Task: estimate the r2SCAN+rVV10 result for a freestanding ZrO<sub>2</sub> membrane with (001) faces and 5 cation layers, derived from the tetragonal P42/nmc polymorph (indices in the a, b, c = 3.6, 3.6, 5.2 Å setting, adsorbate-free) (remark: not checked against measurements).
Answer: average Bader charge on the cations of cation plane 1, counting inwards from the surface (mean of the two sides) 2.60 e, average Bader charge on the cations of cation plane 2, counting inwards from the surface (mean of the two sides) 2.67 e and average Bader charge on the cations of cation plane 3, counting inwards from the surface (mean of the two sides) 2.68 e

Task: estimate the r2SCAN+rVV10 result for a freestanding HfO<sub>2</sub> membrane with (101) faces and 5 cation layers, derived from the tetragonal P42/nmc polymorph (Miller indices refer to a 3.6 × 3.6 × 5.2 Å cell, 4 O per 45 Å² cell on each surface replaced by 2 F each) (remark: not checked against measurements; it may have no barrier to the lower form; only metastable).
Answer: average Bader charge on the cations of cation plane 1, counting inwards from the surface (mean of the two sides) 2.74 e, average Bader charge on the cations of cation plane 2, counting inwards from the surface (mean of the two sides) 2.67 e and average Bader charge on the cations of cation plane 3, counting inwards from the surface (mean of the two sides) 2.67 e

Task: estimate the r2SCAN+rVV10 result for an isolated slab with 8 metal-atom layers built from bulk ferroelectric Pca21 Hf<sub>0.5</sub>Zr<sub>0.5</sub>O<sub>2</sub> in the (110) orientation (polar axis c, Hf and Zr in alternate planes, in-plane lattice relaxed, with areas as cut, bare) (remark: not checked against measurements).
Answer: average Bader charge on the cations of cation plane 1, counting inwards from the surface (mean of the two sides) 2.59 e, average Bader charge on the cations of cation plane 2, counting inwards from the surface (mean of the two sides) 2.66 e, average Bader charge on the cations of cation plane 3, counting inwards from the surface (mean of the two sides) 2.67 e and average Bader charge on the cations of cation plane 4, counting inwards from the surface (mean of the two sides) 2.67 e